Computed values

According to PBE0, tungsten tetrachloride [#12] has a spin moment of W of 0.00 μB.

According to SCAN, β-tungsten oxide (W<sub>10</sub>O<sub>29</sub>) has a spin moment of W of 0.00 μB.

At the revPBE+D3 level, monoclinic tungsten dioxide shows a spin moment of W of 0.00 μB.

According to BLYP, orthorhombic tungsten telluride (remark: it relaxed far from the starting structure) has a spin moment of W of 0.00 μB.

At the PBE+U level, tungsten violet oxide [#10] shows a spin moment of W of 0.78 μB.